Relaxed structures from a DFT study of these cases, among others:
- a bilayer of SnSSe (Se-Sn-S from the bottom) on ZrS2 in AbC AcB stacking; sites lettered from the bottom, anions in capitals, strained to a common lattice
- a bilayer of SnSSe (Se-Sn-S from the bottom) on ZrS2 in AbC BaC stacking; sites lettered from the bottom, anions in capitals, strained to a common lattice
- a bilayer of SnSSe (Se-Sn-S from the bottom) on ZrS2 midway between AbC AcB and AbC BaC stacking; sites lettered from the bottom, anions in capitals, strained to a common lattice
- a bilayer of SnSSe (Se-Sn-S from the bottom) on ZrS2 in AbC CbA stacking; sites lettered from the bottom, anions in capitals, strained to a common lattice
- a bilayer of SnSSe (Se-Sn-S from the bottom) on ZrS2 sliding from AbC AcB to AbC BaC stacking; sites lettered from the bottom, anions in capitals, strained to a common lattice
- a bilayer of SnSSe (Se-Sn-S from the bottom) on ZrS2 with its upper layer shifted 1/6 of the cell's long diagonal from AbC CbA stacking; sites lettered from the bottom, anions in capitals, strained to a common lattice
- a bilayer of SnSSe (Se-Sn-S from the bottom) on ZrS2 with its upper layer shifted 5/12 of the cell's long diagonal from AbC CbA stacking; sites lettered from the bottom, anions in capitals, strained to a common lattice
- a bilayer of SnSSe (Se-Sn-S from the bottom) on ZrS2 with its upper layer shifted 7/12 of the cell's long diagonal from AbC CbA stacking; sites lettered from the bottom, anions in capitals, strained to a common lattice

They can include metastable forms, forms that only their symmetry keeps from distorting, and reference structures, such as a clean host or a free molecule. Many lattices were held, and may come from another functional.

A free-standing sheet (1 S, 1 Se and 1 Sn atoms), relaxed in r2SCAN+rVV10:
3
Lattice="3.2094 -1.8529 0 3.2094 1.8529 0 0 0 18" pbc="T T F"
S 0 0 7.467
Sn 2.14 0 8.924
Se 4.279 0 10.533

A free-standing sheet (3 S, 1 Se, 1 Sn and 1 Zr atoms), relaxed in r2SCAN+rVV10:
6
Lattice="3.2094 -1.8529 0 3.2094 1.8529 0 0 0 24" pbc="T T F"
S 0 0 7.195
Zr 2.14 0 8.623
S 4.279 0 10.052
Se 4.279 0 13.737
Sn 2.14 0 15.35
S 0 0 16.807

A free-standing sheet (3 S, 1 Se, 1 Sn and 1 Zr atoms), relaxed in r2SCAN+rVV10 with the layers' lateral shift held:
6
Lattice="3.2094 -1.8529 0 3.2094 1.8529 0 0 0 24" pbc="T T F"
S 0 0 7.323
Zr 2.143 0 8.751
S 4.275 0 10.18
Se 5.357 0 13.609
Sn 3.207 0 15.221
S 1.065 0 16.679

A free-standing sheet (3 S, 1 Se, 1 Sn and 1 Zr atoms), relaxed in r2SCAN+rVV10:
6
Lattice="3.2094 -1.8529 0 3.2094 1.8529 0 0 0 24" pbc="T T F"
S 0 0 7.493
Zr 2.14 0 8.921
S 4.279 0 10.352
Se 0 0 13.44
Sn 4.279 0 15.051
S 2.14 0 16.507

A free-standing sheet (3 S, 1 Se, 1 Sn and 1 Zr atoms), relaxed in r2SCAN+rVV10 with the layers' lateral shift held:
6
Lattice="3.2094 -1.8529 0 3.2094 1.8529 0 0 0 24" pbc="T T F"
S 6.418 0 7.459
Zr 2.139 0 8.887
S 4.281 0 10.317
Se 0.533 0 13.474
Sn 4.815 0 15.085
S 2.676 0 16.541

A free-standing sheet (3 S, 1 Se, 1 Sn and 1 Zr atoms), relaxed in r2SCAN+rVV10 with the layers' lateral shift held:
6
Lattice="3.2094 -1.8529 0 3.2094 1.8529 0 0 0 24" pbc="T T F"
S 6.418 0 7.425
Zr 2.14 0 8.853
S 4.279 0 10.283
Se 1.072 0 13.508
Sn 5.348 0 15.119
S 3.208 0 16.576

A free-standing sheet (3 S, 1 Se, 1 Sn and 1 Zr atoms), relaxed in r2SCAN+rVV10 with the layers' lateral shift held:
6
Lattice="3.2094 -1.8529 0 3.2094 1.8529 0 0 0 24" pbc="T T F"
S 0 0 7.43
Zr 2.141 0 8.858
S 4.278 0 10.288
Se 1.609 0 13.502
Sn 5.882 0 15.113
S 3.741 0 16.571

A free-standing sheet (3 S, 1 Se, 1 Sn and 1 Zr atoms), relaxed in r2SCAN+rVV10:
6
Lattice="3.2094 -1.8529 0 3.2094 1.8529 0 0 0 24" pbc="T T F"
S 0 0 7.446
Zr 2.14 0 8.874
S 4.279 0 10.304
Se 2.14 0 13.487
Sn 0 0 15.097
S 4.279 0 16.555

A free-standing sheet (3 S, 1 Se, 1 Sn and 1 Zr atoms), relaxed in r2SCAN+rVV10 with the layers' lateral shift held:
6
Lattice="3.2094 -1.8529 0 3.2094 1.8529 0 0 0 24" pbc="T T F"
S 0 0 7.314
Zr 2.136 0 8.742
S 4.283 0 10.171
Se 3.201 0 13.619
Sn 1.073 0 15.231
S 5.355 0 16.688

A free-standing sheet (1 S, 1 Se and 1 Sn atoms), relaxed in rev-vdW-DF2:
3
Lattice="3.2093 -1.8529 0 3.2093 1.8529 0 0 0 18" pbc="T T F"
S 0 0 7.438
Sn 2.14 0 8.922
Se 4.279 0 10.562

A free-standing sheet (3 S, 1 Se, 1 Sn and 1 Zr atoms), relaxed in rev-vdW-DF2:
6
Lattice="3.2093 -1.8529 0 3.2093 1.8529 0 0 0 24" pbc="T T F"
S 0 0 7.221
Zr 2.14 0 8.654
S 4.279 0 10.09
Se 4.279 0 13.652
Sn 2.14 0 15.297
S 0 0 16.781

A free-standing sheet (3 S, 1 Se, 1 Sn and 1 Zr atoms), relaxed in rev-vdW-DF2 with the layers' lateral shift held:
6
Lattice="3.2093 -1.8529 0 3.2093 1.8529 0 0 0 24" pbc="T T F"
S 0 0 7.339
Zr 2.144 0 8.773
S 4.275 0 10.21
Se 5.358 0 13.533
Sn 3.206 0 15.178
S 1.064 0 16.662

A free-standing sheet (3 S, 1 Se, 1 Sn and 1 Zr atoms), relaxed in rev-vdW-DF2:
6
Lattice="3.2093 -1.8529 0 3.2093 1.8529 0 0 0 24" pbc="T T F"
S 0 0 7.505
Zr 2.14 0 8.939
S 4.279 0 10.378
Se 0 0 13.369
Sn 4.279 0 15.011
S 2.14 0 16.494

A free-standing sheet (3 S, 1 Se, 1 Sn and 1 Zr atoms), relaxed in rev-vdW-DF2 with the layers' lateral shift held:
6
Lattice="3.2093 -1.8529 0 3.2093 1.8529 0 0 0 24" pbc="T T F"
S 6.418 0 7.474
Zr 2.14 0 8.908
S 4.28 0 10.347
Se 0.533 0 13.399
Sn 4.815 0 15.043
S 2.676 0 16.526

A free-standing sheet (3 S, 1 Se, 1 Sn and 1 Zr atoms), relaxed in rev-vdW-DF2 with the layers' lateral shift held:
6
Lattice="3.2093 -1.8529 0 3.2093 1.8529 0 0 0 24" pbc="T T F"
S 6.417 0 7.44
Zr 2.141 0 8.874
S 4.278 0 10.311
Se 1.073 0 13.433
Sn 5.348 0 15.077
S 3.207 0 16.561

A free-standing sheet (3 S, 1 Se, 1 Sn and 1 Zr atoms), relaxed in rev-vdW-DF2 with the layers' lateral shift held:
6
Lattice="3.2093 -1.8529 0 3.2093 1.8529 0 0 0 24" pbc="T T F"
S 6.418 0 7.442
Zr 2.142 0 8.876
S 4.277 0 10.313
Se 1.61 0 13.432
Sn 5.882 0 15.075
S 3.741 0 16.559

A free-standing sheet (3 S, 1 Se, 1 Sn and 1 Zr atoms), relaxed in rev-vdW-DF2:
6
Lattice="3.2093 -1.8529 0 3.2093 1.8529 0 0 0 24" pbc="T T F"
S 0 0 7.458
Zr 2.14 0 8.892
S 4.279 0 10.33
Se 2.14 0 13.416
Sn 0 0 15.058
S 4.279 0 16.543

A free-standing sheet (3 S, 1 Se, 1 Sn and 1 Zr atoms), relaxed in rev-vdW-DF2 with the layers' lateral shift held:
6
Lattice="3.2093 -1.8529 0 3.2093 1.8529 0 0 0 24" pbc="T T F"
S 0.001 0 7.331
Zr 2.134 0 8.764
S 4.283 0 10.201
Se 3.199 0 13.542
Sn 1.073 0 15.187
S 5.356 0 16.671

A free-standing sheet (2 S and 1 Zr atoms), relaxed in optB86b-vdW:
3
Lattice="3.2044 -1.8501 0 3.2044 1.8501 0 0 0 17" pbc="T T F"
S 0 0 7.063
Zr 2.136 0 8.5
S 4.273 0 9.937

A free-standing sheet (1 S, 1 Se and 1 Sn atoms), relaxed in optB86b-vdW:
3
Lattice="3.2044 -1.8501 0 3.2044 1.8501 0 0 0 18" pbc="T T F"
S 0 0 7.438
Sn 2.136 0 8.922
Se 4.273 0 10.562

A free-standing sheet (3 S, 1 Se, 1 Sn and 1 Zr atoms), relaxed in optB86b-vdW:
6
Lattice="3.2044 -1.8501 0 3.2044 1.8501 0 0 0 24" pbc="T T F"
S 0 0 7.217
Zr 2.136 0 8.654
S 4.273 0 10.092
Se 4.273 0 13.655
Sn 2.136 0 15.3
S 0 0 16.785

A free-standing sheet (3 S, 1 Se, 1 Sn and 1 Zr atoms), relaxed in optB86b-vdW with the layers' lateral shift held:
6
Lattice="3.2044 -1.8501 0 3.2044 1.8501 0 0 0 24" pbc="T T F"
S 0 0 7.336
Zr 2.141 0 8.772
S 4.269 0 10.211
Se 5.35 0 13.537
Sn 3.201 0 15.182
S 1.062 0 16.666

A free-standing sheet (3 S, 1 Se, 1 Sn and 1 Zr atoms), relaxed in optB86b-vdW:
6
Lattice="3.2044 -1.8501 0 3.2044 1.8501 0 0 0 24" pbc="T T F"
S 0 0 7.5
Zr 2.136 0 8.936
S 4.273 0 10.378
Se 0 0 13.374
Sn 4.273 0 15.017
S 2.136 0 16.5

A free-standing sheet (3 S, 1 Se, 1 Sn and 1 Zr atoms), relaxed in optB86b-vdW with the layers' lateral shift held:
6
Lattice="3.2044 -1.8501 0 3.2044 1.8501 0 0 0 24" pbc="T T F"
S 6.408 0 7.468
Zr 2.136 0 8.905
S 4.274 0 10.346
Se 0.532 0 13.405
Sn 4.807 0 15.048
S 2.671 0 16.532

A free-standing sheet (3 S, 1 Se, 1 Sn and 1 Zr atoms), relaxed in optB86b-vdW with the layers' lateral shift held:
6
Lattice="3.2044 -1.8501 0 3.2044 1.8501 0 0 0 24" pbc="T T F"
S 6.408 0 7.434
Zr 2.138 0 8.87
S 4.272 0 10.31
Se 1.071 0 13.439
Sn 5.34 0 15.083
S 3.202 0 16.567

A free-standing sheet (3 S, 1 Se, 1 Sn and 1 Zr atoms), relaxed in optB86b-vdW with the layers' lateral shift held:
6
Lattice="3.2044 -1.8501 0 3.2044 1.8501 0 0 0 24" pbc="T T F"
S 6.408 0 7.436
Zr 2.139 0 8.872
S 4.271 0 10.312
Se 1.607 0 13.437
Sn 5.873 0 15.08
S 3.735 0 16.565

A free-standing sheet (3 S, 1 Se, 1 Sn and 1 Zr atoms), relaxed in optB86b-vdW:
6
Lattice="3.2044 -1.8501 0 3.2044 1.8501 0 0 0 24" pbc="T T F"
S 0 0 7.453
Zr 2.136 0 8.889
S 4.273 0 10.329
Se 2.136 0 13.421
Sn 0 0 15.063
S 4.273 0 16.548

A free-standing sheet (3 S, 1 Se, 1 Sn and 1 Zr atoms), relaxed in optB86b-vdW with the layers' lateral shift held:
6
Lattice="3.2044 -1.8501 0 3.2044 1.8501 0 0 0 24" pbc="T T F"
S 0.001 0 7.327
Zr 2.131 0 8.763
S 4.277 0 10.203
Se 3.194 0 13.545
Sn 1.071 0 15.19
S 5.348 0 16.675

A free-standing sheet (1 S, 1 Se and 1 Sn atoms), relaxed in LDA:
3
Lattice="3.1611 -1.8251 0 3.1611 1.8251 0 0 0 18" pbc="T T F"
S 0 0 7.458
Sn 2.107 0 8.924
Se 4.215 0 10.542

A free-standing sheet (3 S, 1 Se, 1 Sn and 1 Zr atoms), relaxed in LDA:
6
Lattice="3.1611 -1.8251 0 3.1611 1.8251 0 0 0 24" pbc="T T F"
S 0 0 7.309
Zr 2.107 0 8.731
S 4.215 0 10.158
Se 4.215 0 13.603
Sn 2.107 0 15.227
S 0 0 16.693

A free-standing sheet (3 S, 1 Se, 1 Sn and 1 Zr atoms), relaxed in LDA with the layers' lateral shift held:
6
Lattice="3.1611 -1.8251 0 3.1611 1.8251 0 0 0 24" pbc="T T F"
S 6.321 0 7.437
Zr 2.111 0 8.859
S 4.212 0 10.288
Se 5.276 0 13.474
Sn 3.158 0 15.098
S 1.049 0 16.565

A free-standing sheet (3 S, 1 Se, 1 Sn and 1 Zr atoms), relaxed in LDA:
6
Lattice="3.1611 -1.8251 0 3.1611 1.8251 0 0 0 24" pbc="T T F"
S 0 0 7.617
Zr 2.107 0 9.04
S 4.215 0 10.472
Se 0 0 13.294
Sn 4.215 0 14.917
S 2.107 0 16.381

A free-standing sheet (3 S, 1 Se, 1 Sn and 1 Zr atoms), relaxed in LDA with the layers' lateral shift held:
6
Lattice="3.1611 -1.8251 0 3.1611 1.8251 0 0 0 24" pbc="T T F"
S 6.321 0 7.584
Zr 2.108 0 9.007
S 4.215 0 10.438
Se 0.525 0 13.327
Sn 4.742 0 14.95
S 2.635 0 16.416

A free-standing sheet (3 S, 1 Se, 1 Sn and 1 Zr atoms), relaxed in LDA with the layers' lateral shift held:
6
Lattice="3.1611 -1.8251 0 3.1611 1.8251 0 0 0 24" pbc="T T F"
S 6.32 0 7.543
Zr 2.111 0 8.965
S 4.214 0 10.395
Se 1.056 0 13.368
Sn 5.268 0 14.992
S 3.159 0 16.458

A free-standing sheet (3 S, 1 Se, 1 Sn and 1 Zr atoms), relaxed in LDA with the layers' lateral shift held:
6
Lattice="3.1611 -1.8251 0 3.1611 1.8251 0 0 0 24" pbc="T T F"
S 6.32 0 7.54
Zr 2.111 0 8.962
S 4.213 0 10.392
Se 1.585 0 13.371
Sn 5.794 0 14.995
S 3.685 0 16.461

A free-standing sheet (3 S, 1 Se, 1 Sn and 1 Zr atoms), relaxed in LDA:
6
Lattice="3.1611 -1.8251 0 3.1611 1.8251 0 0 0 24" pbc="T T F"
S 0 0 7.553
Zr 2.107 0 8.975
S 4.215 0 10.405
Se 2.107 0 13.359
Sn 0 0 14.982
S 4.215 0 16.448

A free-standing sheet (3 S, 1 Se, 1 Sn and 1 Zr atoms), relaxed in LDA with the layers' lateral shift held:
6
Lattice="3.1611 -1.8251 0 3.1611 1.8251 0 0 0 24" pbc="T T F"
S 0.002 0 7.425
Zr 2.102 0 8.847
S 4.218 0 10.275
Se 3.152 0 13.486
Sn 1.056 0 15.111
S 5.275 0 16.577

A free-standing sheet (3 S, 1 Se, 1 Sn and 1 Zr atoms), relaxed in r2SCAN+rVV10 with the layers' lateral shift held:
6
Lattice="3.2094 -1.8529 0 3.2094 1.8529 0 0 0 24" pbc="T T F"
S 3.209 1.852 7.383
Zr 2.14 -0.002 8.811
S 4.279 0.004 10.241
Se 1.071 0.455 13.548
Sn 5.348 0.466 15.16
S 3.208 0.469 16.617
